Simulation summary

Task: estimate the r2SCAN+rVV10 result for a neutral Mo-on-Te antisite (site 1 of 3) in Mo2STe3 [P-6m2] (48-atom cell) (remark: doubtful: the moment doesn't fit the electron count, so bands are partly filled on this k-mesh).
Answer: calculated energy of the lowest unoccupied state relative to the highest occupied state 0.000 eV

Task: estimate the DFT-PBEsol result for the (11-20) surface of RbPdF6 [R-3m] (11.6 Å film).
Answer: workfunction 8.65 eV

Task: estimate the DFT-PBEsol result for the SnGeTe3(010) surface [Ima2] (18.9 Å slab).
Answer: surface energy γ 0.18 J/m2

Q: What does AM05 give for ZrNbTa2Si2 [P4mm]?
A: The density of states within about 0.4 eV of the Fermi energy is 0.465 states/eV per atom.